## rhombohedral Y2ScAlO6 (space group #148)
B1WC results
calculated Eg (direct): 5.852 eV
median optical excitation energy: 10.13 eV

## cubic CsVCl6 (space group #216)
optPBE-vdW results
formation energy per atom: -1.5 eV per atom

## cubic CaMnAu2 (space group #225)
TM results
formation energy per atom: -0.2 eV per atom

## triclinic C5H4N2O3Se2 (space group #2), pressure: 1.5 GPa
HSE06+D3 results
volume: 11 A^3/atom

## rhombohedral WSiC2 (space group #160), uniaxial [1-100] strain of +1.6%
r²SCAN results
cell length c: 16.72 angstrom
density ρ: 8.345 g/cm^3
mean nearest-neighbour distance: 1.935 angstrom
min. Si–1NN distance: 1.876 angstrom
distance from Si to its farthest first-shell neighbor: 1.958 angstrom
mean transverse strain ε_trans: -0.376 %

## NbO (space group Pm-3m), -1.5% uniaxial strain along [111]
r²SCAN results
lattice parameter a: 4.209 angstrom
density ρ: 7.277 g/cm^3
mean nearest-neighbour distance: 2.105 angstrom
min. O–1NN distance: 2.105 angstrom
distance from O to its farthest first-shell neighbor: 2.105 angstrom
mean transverse strain ε_trans: 0.452 %
expt.: unstrained NbO (Pm-3m): density 7.3 g/cm³ (X-ray); unstrained NbO (cubic, Pm-3m): a = 4.211 Å

## CrAs2Se6 (space group R3)
r²SCAN+rVV10 results
remark: doubtful: the average over energy may be far from the value at the Fermi level itself, and can even change the other way
spin polarisation in the vicinity of the Fermi level: 69.74 %

## tetragonal RuPd3Ge2Si2 (space group #99), +1.5% (001) biaxial strain
MACE-MPA-0 (machine-learned potential) results
energy relative to the unstrained structure: 3.668 meV per atom
⟨σ∥⟩ (tension positive): 2.606 GPa